Calculated properties

Calculations on a cluster of 2 antimony atoms on a silanized, (101)-oriented α-cristobalite SiO2 substrate with 2.4 trimethylsilyloxy and 2.4 OH groups per square nanometre (unreacted on the surface) with PBEsol (remark: the same calculation in r2SCAN+rVV10 missed its lab check; may include a change of the surface itself; an atom lies within the surface) yield an E(heaped or upright) − E(flat-lying) of 0.00 eV.
With BEEF-vdW on rev-vdW-DF2 geometries, we obtain for an ordered monolayer of the sulfonic acid C8H18O3S (R-SO3H → RSO3* + ½ H2, R = octyl) on bare RuAl(110) (remark: not checked against measurements; r2SCAN+rVV10's magnetism here may be an artefact; a small difference, which magnifies errors) an energy change per molecule added on taking the packing density from 3.19 to 3.99 per nm² (negative if energy is released) of -2.4 eV.
Calculations on the reaction Si2H6* + F* → SiH3SiH2* + HF* on Si-terminated IrSi(011) (axes b < a < c) precovered with 5.1 F per nm² (simulation cell of 1.57 nm² in the surface plane) with r2SCAN+rVV10//rev-vdW-DF2 (remark: the same calculation in rev-vdW-DF2 missed its lab check on clean surfaces' barriers; an adsorbed state may be short-lived; it may split as it lands; the surface itself rearranges; the layer rearranges into a higher form than its reference, and a lower one may exist; the barrier may be too high, as the path starts above the reactants' lowest state; the saddle has no imaginary mode on a rigid slab; DFT didn't follow the whole path) yield an activation energy relative to the separately adsorbed reactants of 0.65 eV.
Calculations on the protonolysis reaction Ti(CH3)Cl3 + (CH3)3CNH2 → Ti((CH3)3CNH)(CH3)Cl2 + HCl in the gas phase with transition-state theory with Eckart tunneling on ωB97M-V//ωB97X-D3(BJ) (remark: this method missed its lab check on rates) yield a base-10 logarithm of the limiting high-pressure rate constant k∞ in cm³ molecule⁻¹ s⁻¹ at 100 °C of -23.3, a base-10 logarithm of the limiting high-pressure rate constant k∞ in cm³ molecule⁻¹ s⁻¹ at 200 °C of -21.6, a base-10 logarithm of the limiting high-pressure rate constant k∞ in cm³ molecule⁻¹ s⁻¹ at 300 °C of -20.5 and a base-10 logarithm of the limiting high-pressure rate constant k∞ in cm³ molecule⁻¹ s⁻¹ at 400 °C of -19.7.
With HSE06, we obtain for Cr_Ga in zincblende GaSb (ground-state structure at each charge state q) (remark: not checked against measurements) a change in defect formation energy at -1.5% volumetric strain under hydrostatic deformation, charge state -1, Fermi level at the VBM of 18 meV, a change in defect formation energy at +1.5% volumetric strain under hydrostatic deformation, charge state -1, Fermi level at the VBM of -19 meV, a ΔEf at -2% biaxial strain in the (001) plane, lowest-energy defect orientation, q = -1, EF = E_VBM of -129 meV, a ΔEf at +2% biaxial strain in the (001) plane, lowest-energy defect orientation, q = -1, EF = E_VBM of -292 meV, a formation enthalpy change of the defect in charge state -1 with uniaxial loading along [110] to -1% strain, preferred orientation, Fermi energy at the valence-band edge of -77 meV and a formation enthalpy change of the defect in charge state -1 with uniaxial loading along [110] to +1% strain, preferred orientation, Fermi energy at the valence-band edge of -71 meV.
Calculations on Al/W co-substituted HfO2 (monoclinic, P21/c) with cation fractions of 6.25% and 3.12%, respectively (fully relaxed, single Hf29Al2WO64 SQS) with r2SCAN+rVV10 yield a mean net Bader charge of Al of 2.60 e, a mean net Bader charge of Hf of 2.72 e, a mean net Bader charge of W of 3.13 e and a mean net Bader charge of O of -1.36 e.
Calculations on H transfer to the surface (SiH3CH3* → SiH2CH3* + H*) on the Si-terminated C54-TiSi2(111) slab with a preadsorbed Si adlayer of 8.8 atoms nm⁻² (simulation cell of 1.36 nm² in the surface plane) with r2SCAN+rVV10//rev-vdW-DF2 (remark: the same calculation in rev-vdW-DF2 missed its lab check on clean surfaces' barriers) yield an activation barrier relative to the adsorbed reactant of 0.83 eV, a reverse activation energy relative to the separately adsorbed products of 1.62 eV and an apparent activation barrier, referenced to the gas-phase reactant of 0.55 eV.
With r²SCAN, we obtain for an isolated 1.12 nm thick (110) slab of HfN in Fm-3m (7 atomic layers thick, [001] transport direction, T = 300 K) (remark: not checked against measurements; magnetic here, unlike the bulk, perhaps spuriously) a ballistic conductance per unit width at E − EF = -0.2 eV of 9.57 G₀/nm, a ballistic conductance per unit width at E − EF = -0.1 eV of 10.8 G₀/nm, a ballistic conductance per unit width at E − EF = +0.1 eV of 12.3 G₀/nm and a ballistic conductance per unit width at E − EF = +0.2 eV of 12.8 G₀/nm.
Calculations on Cl_O in a-InGaZnO4 (cooling rate 270 K/ps) (averaged across sites) with HSE06 (relaxed in HSE06) (remark: a learned potential made the glass; not checked against measurements) yield a reaction energy for filling the oxygen vacancy with ½Cl2 (charge state 0 → +1, Fermi level at the CBM, negative if favorable) of -1.88 eV.
With LC-ωPBE-D3(BJ)/SMD//B3LYP-D4, we obtain for ZrO2 etching by aqueous HF2⁻ plus NH4⁺ (cluster Zr(OH)3-OZr(OH)3, Zr-O bond broken) (3 additional explicit water molecules, 1 M preassociated etchant, incoming ligand binds to the metal first) (remark: this method missed its lab check; includes the metal's uptake of water; the metal may hold too few waters; forms with a further bridge, which can be much lower, were left out) a free energy of the product complex with respect to the isolated reactants at 25 °C of -130.6 kJ mol⁻¹.
Calculations on the reaction Ir(MeCp)(cod)* → Ir(cyclo[C(CH2)CHCHCHCH])(cod)* + H* on Ir(100) (cod: 1,5-cyclooctadiene) with harmonic transition-state theory on rev-vdW-DF2 (remark: this method missed its lab check on barriers) yield a log10(kf/s⁻¹) at 200 °C of 7.9, a log10(kf/s⁻¹) at 300 °C of 8.8, a log10(kf/s⁻¹) at 400 °C of 9.4 and a reactive sticking coefficient at 300 °C (log10) of 0.0.
With B2GP-PLYP-D3(BJ)//ωB97X-D3(BJ), we obtain for the gas-phase dissociation Ge(hmds)2 → Ge(hmds) + hmds (hmds: bis(trimethylsilyl)amido) (remark: not checked against measurements) a bond dissociation energy (BDE) at 0 K of 3.72 eV.
With r2SCAN+rVV10 on rescaled r2SCAN geometries, we obtain for S bound to the Rh vacancy in RhAl in Pm-3m (S with 8 Al and 5 Rh neighbors, including Rh vacancy formation, chemical potentials from gaseous S2 for S and the pure element for Rh) (remark: not checked against measurements) a solution energy E_sol excluding zero-point energy of 3.30 eV and a solution energy E_sol with r²SCAN ZPE of 3.31 eV.
Calculations on a bilayer of GaSe-type GaInSe2 (Se-Ga-In-Se from the bottom) on ZrSe2 in AbC BccB stacking (site letters run upward, cations lowercase and anions uppercase, layers constrained to equal in-plane lattice constants) with optB86b-vdW (remark: not checked against measurements) yield an electrostatic potential step Δφ across the slab (vacuum above minus below) of -244.8 mV, an interlayer shear frequency ωS in the rigid-layer model of 11.0 cm-1 and an out-of-plane rigid-layer mode frequency of 27.7 cm-1.
Calculations on chd* → cyclo[CH2CHCHCHCHCH]* + H* on Mo(110) at a PF3 precoverage of 3.6 nm⁻² (1.12 nm² cell, chd: 1,3-cyclohexadiene) with harmonic transition-state theory on rev-vdW-DF2 (remark: this method missed its lab check on clean surfaces' barriers; may be too fast, as any rise to the separated fragments isn't counted) yield a log10(kf/s⁻¹) at 200 °C of 12.2, a log10(kf/s⁻¹) at 300 °C of 12.5 and a log10(kf/s⁻¹) at 400 °C of 12.7.
With DD-PBE0 on HSE06 geometries, we obtain for the Au_Si-S_Si complex in diamond cubic Si in Fd-3m (charge 0, spin 1/2, about Cs symmetry, nucleus: Si with 4 Si at 2.32 to 2.36 Å, 3.83 Å from the atom with the most spin, mean of 2 alike) (remark: the isotropic part lacks core polarization) a ²⁹Si Fermi contact term of -19.5 MHz and an axial spin-dipolar term b of the ²⁹Si A-tensor (A∥ = a_iso + 2b) of -2.48 MHz.
With rev-vdW-DF2, we obtain for the reaction Co(iPr-amd)2* → Co(CH3CH(CH3)NC(CH2)NCH(CH3)CH3)(iPr-amd)* + H* on Si-terminated CoSi2(111) precovered with 2.0 N(CH3)2 per nm² (1.49 nm² cell, iPr-amd: N,N'-diisopropylacetamidinate) a C-H separation at the saddle point for the dissociating bond of 1.68 Å, a transition-state imaginary-mode wavenumber with immobile slab atoms, sign dropped of 938 cm-1, a net Bader charge of the adsorbate at the transition state of -0.26 e and a ZPE correction to Ea,fwd of -0.18 eV.
Calculations on the Ag_Zn-Al_Zn complex in wurtzite ZnO (charge +1, spin 1/2, about C1 symmetry, nucleus: Zn with 4 O at 1.96 to 1.98 Å, 3.15 Å from the atom with the most spin) with HSE06 (remark: the isotropic part lacks core polarization) yield an isotropic part of the zinc-67 hyperfine coupling of -6.44 MHz and a ⁶⁷Zn anisotropic hyperfine constant b (A∥ = a + 2b) of -1.17 MHz.
Calculations on N on O's site in amorphous In-Zn oxide (In:Zn = 5:1) (at an O site originally bonded to In at 2.05 Å, In at 2.09 Å, In at 2.09 Å) with HISS (remark: a learned potential made the glass; not checked against measurements, and a related check on crystals missed; one site in one model; may include the glass's own relaxation; includes a lasting rearrangement of the glass) yield a (+1/−1) defect level below the bottom of the conduction band of 0.83 eV and a (+1/−1) defect level above the top of the valence band of 1.80 eV.
Calculations on a zero-bias MIM junction of FE HfO2(001) (Pca2_1) with W(110) on both sides (8 cation planes thick, bcc W strained to fit the film, abrupt single-domain model, polarization counted from cubic fluorite, with 1/2 N added for each outermost cation at its top interface, polarized away from the top interface) with RPBE on r2SCAN+rVV10 geometries (remark: the same calculation in HSE06 missed its lab check) yield an EC − EF at the interface that the polarisation points away from of 1.80 eV, a Schottky barrier for electrons ΦBn (P toward the contact) of 2.19 eV, a φBp at the interface where P points from the electrode into the film of 2.78 eV and a hole barrier Φh at the interface with positive bound polarization charge of 2.39 eV.
Calculations on an interstitial Ir atom in organosilicate glass (SiCOH) with one methyl per three Si atoms (midgap Fermi level) with DD-PBE0 on r2SCAN geometries (remark: not checked against measurements; the glass is a bond-switching model) yield an equilibrium charge state of 0.00 e.
Calculations on a bilayer of GaSe-type Ga2SSe (Se-Ga-Ga-S from the bottom) on ZrS2 in AbC AbbA stacking (site letters run upward, cations lowercase and anions uppercase, layers constrained to equal in-plane lattice constants) with HSE06 on r2SCAN+rVV10 geometries (remark: not checked against measurements) yield a theoretical bandgap energy of 1.3 eV.
With HSE06 ΔSCF on r2SCAN geometries, we obtain for an O atom (neighbours In at 2.07 Å (which has 5 O), In at 2.08 Å (5 O), In at 2.17 Å (6 O); 2.62 Å from the defect) at an O vacancy (charge 0; the missing O was bonded to 3 In and 1 Zn; nearest metals In at 2.1 Å, In at 2.1 Å, Zn at 2.6 Å, In at 2.9 Å and Zn at 3.7 Å) in amorphous In-Ga-Zn-O (In:Ga:Zn = 10:1:1) (remark: not checked against measurements; a learned potential made the glass) a ΔBE(O 1s) relative to the O mean in the defect-free film of -0.11 eV.
Calculations on a Si vacancy near the SiO2/Si0.75Ge0.25(110) interface (Si0.75Ge0.25 strained to Si) (6.7 Å from interface 1 on the Si0.75Ge0.25 side, at a site with 2 Ge and 2 Si nearest neighbours) with HSE06 (remark: one site in one model; this method missed its lab check) yield an effective Hubbard correlation energy U of the defect at charge 0 of 0.84 eV, an effective Hubbard correlation energy U of the defect at charge -1 of 0.27 eV and an effective Hubbard correlation energy U of the defect at charge -2 of 0.47 eV.
Calculations on the Sn_Hf-O_i complex in monoclinic HfO2 in P21/c (charge +1, spin 1/2, about C1 symmetry, nucleus: Hf with 8 O at 2.09 to 2.27 Å, 2.16 Å from the atom with the most spin) with r2SCAN on HSE06 geometries yield a spin density integrated over the atom's Voronoi cell of -0.013 electrons.
With PBEsol on HSE06 geometries, we obtain for the Hf_Al-S_N complex in w-AlN (charge 0, spin 1, about C3v symmetry, nucleus: Al with 4 N at 1.86 to 1.96 Å, 2.78 Å from the atom with the most spin, mean of 3 alike) a ²⁷Al quadrupolar coupling constant of -4.30 MHz and a spin density integrated over the atom's Voronoi cell of 0.048 electrons.
With LAK ΔSCF on r2SCAN geometries, we obtain for a Zn atom (with a share of the trapped electrons; neighbours O at 1.94, 1.99 and 2.09 Å; nearest metal Ga at 2.45 Å; 1.84 Å from the defect) at an O vacancy (charge 0; the missing O was bonded to 1 In, 1 Ga and 1 Zn; nearest metals Ga at 1.7 Å, Zn at 1.8 Å, Zn at 2.6 Å, In at 2.9 Å and Ga at 3.7 Å) in amorphous In-Ga-Zn oxide (In:Ga:Zn = 2:1:2) (remark: not checked against measurements; a learned potential made the glass) a ΔBE(Zn 2p) relative to the Zn mean in the defect-free film of -0.36 eV.
Calculations on the aqueous cleavage of the Mo-O bond of MoO2(OH)-OMoO2OH (a cluster model of MoO3) by F⁻ (2 further explicit waters, etchant at 1 mol/L, an alternative to the lowest path found, a path on which the metal first binds the new group) with LC-ωPBE-D3(BJ)/SMD//B3LYP-D4 (remark: this method missed its lab check; the metal has fewer neighbors than in many solids, so may react far more easily than its film; the metal may hold too few waters; ωB97M-V's barriers on metals are below measured ones; forms with a further bridge, which can be much lower, were left out) yield a largest free energy barrier at 25 °C measured from the reactants or any preceding minimum of 44.4 kJ mol⁻¹.
With binary-encounter-Bethe (BEB) theory on G0W0 levels//ωB97X-D3(BJ), we obtain for gaseous BMe3(OMe2) (name: (dimethyl ether)trimethylboron) (remark: this method missed its lab check) a total electron ionization (EI) cross-section maximum of 20.3 Å².
Calculations on the In_Ga-Li_Ga complex in wurtzite GaN (charge -2, Cs symmetry, local vibrational mode: the 3rd highest of 9, mostly of atoms other than the defect's Li) with r²SCAN (remark: may lie within the host's longitudinal optical band) yield a fraction of the mode's kinetic energy on one N atom 2.02 Å from the defect Li atom of 0.37, a fraction of the mode's kinetic energy on an N atom 2.03 Å from the defect's Li (larger fraction of 2 such atoms) of 0.20, a fractional contribution to the mode's kinetic energy from the smaller contributor of 2 nitrogen atoms 2.03 Å from the defect's lithium of 0.07 and a fraction of the mode's kinetic energy on one N atom 1.99 Å from the defect Li atom of 0.03.
With ωB97M-V/SMD//B3LYP-D4, we obtain for Sc-N bond breaking by HCl(aq) in ScN modeled as a ScF2(H2O)-NHSc(OH)2(H2O) cluster (3 additional explicit water molecules, 1 M preassociated etchant, incoming ligand binds to the metal first) (remark: this method missed its lab check; the change with temperature is unreliable; the metal has fewer neighbors than in many solids, so may react far more easily than its film; the metal may hold too few waters; ωB97M-V's barriers on metals are below measured ones; forms with a further bridge, which can be much lower, were left out) a largest free energy barrier at 80 °C measured from the reactants or any preceding minimum of 61.2 kJ mol⁻¹ and a common logarithm of the transition-state theory (TST) rate per bond per second with 1 molar pre-associated etchant at 80 °C of 3.8.
With HSE06 on r2SCAN geometries, we obtain for a Ga atom (bonded to 4 O at 1.86 to 1.89 Å) in amorphous GaZnO_x (Ga/Zn = 1/1) (pristine, quenched model 5) (remark: such values missed their lab check; a learned potential made the glass; the sign means little, as η is near 1) a NQCC C_Q for Ga-71 of 12.9 MHz.